crystal & theory & remark & result \\
\hline
rhombohedral Ni3S2(10-11) with a cubic TaC(100) overlayer & r2SCAN+rVV10 & - & interfacial work of separation 1.49 J m⁻²; shortest film–substrate distance 1.84 Å; work function difference (TaC minus Ni3S2) -1.08 eV \\
tetragonal ZnP2(001) with a HfO2(001) [Pbca] overlayer & r2SCAN+rVV10 & - & interfacial work of separation 0.786 J m⁻²; shortest film–substrate distance 2.00 Å; interfacial dipole 0.546 eV \\
orthorhombic SrGd2O4(001) with a cubic NaCl(110) overlayer & r2SCAN+rVV10 & - & interfacial work of separation 0.614 J m⁻²; shortest film–substrate distance 2.17 Å; interfacial dipole -0.553 eV \\
Pm-3m BaNbO3(100) on C2/m CuAl(001) & r2SCAN+rVV10 & - & interfacial work of separation 2.17 J m⁻²; shortest film–substrate distance 1.98 Å; work function difference (BaNbO3 minus CuAl) -2.14 eV \\
monoclinic V2O5(001) with a rhombohedral Sb(01-15) overlayer & r2SCAN+rVV10 & this method failed a lab check: work of separation & interfacial work of separation 0.466 J m⁻² \\
Fm-3m KCl(100) on Fm-3m Na2Te(111) & r2SCAN+rVV10 & - & interfacial work of separation 0.319 J m⁻²; shortest film–substrate distance 2.73 Å; interfacial dipole -0.439 eV \\
P3121 AlPO4(10-10) on R3m InGaZnO4(11-20) & r2SCAN+rVV10 & - & interfacial work of separation 1.03 J m⁻²; shortest film–substrate distance 1.75 Å; interfacial dipole 2.48 eV \\
cubic SrZrO3(100) with a cubic CrN(100) overlayer & r2SCAN+rVV10 & - & interfacial work of separation 2.67 J m⁻²; shortest film–substrate distance 2.08 Å; interfacial dipole 1.46 eV \\
P63/mmc MnSb(10-10) on F-43m CuI(110) & r2SCAN+rVV10 & this method failed a lab check: work of separation & interfacial work of separation 0.763 J m⁻² \\
tetragonal PbTiO3(100) with a cubic Li2S(110) overlayer & r2SCAN+rVV10 & - & interfacial work of separation 1.12 J m⁻²; shortest film–substrate distance 2.06 Å; interfacial dipole 0.683 eV \\
cubic KBr(100) with a fcc Al(100) overlayer & r2SCAN+rVV10 & this method failed a lab check: work of separation & interfacial work of separation 0.227 J m⁻² \\
tetragonal CuInSe2(110) with an orthorhombic BaZnF4(010) overlayer & r2SCAN+rVV10 & - & interfacial work of separation 0.548 J m⁻²; shortest film–substrate distance 2.25 Å; interfacial dipole -0.757 eV \\
I-42d ZnGeP2(110) on Cc Cu2SiS3(010) & r2SCAN+rVV10 & - & interfacial work of separation 1.72 J m⁻²; shortest film–substrate distance 2.22 Å; interfacial dipole -0.414 eV \\
cubic Li3Sb(111) with a fcc Au(111) overlayer, coincidence cell 2 & r2SCAN+rVV10 & this method failed a lab check: work of separation & interfacial work of separation 1.48 J m⁻² \\
tetragonal CdZnTe2(112) [zincblende (110)] with a zinc-blende ZnTe(110) overlayer & r2SCAN+rVV10 & - & interfacial work of separation 0.830 J m⁻²; shortest film–substrate distance 2.64 Å; interfacial dipole 0.0178 eV \\
tetragonal CuAlSe2(101) with a tetragonal CuInS2(101) overlayer & r2SCAN+rVV10 & - & interfacial work of separation 1.37 J m⁻²; shortest film–substrate distance 2.25 Å; interfacial dipole 0.176 eV \\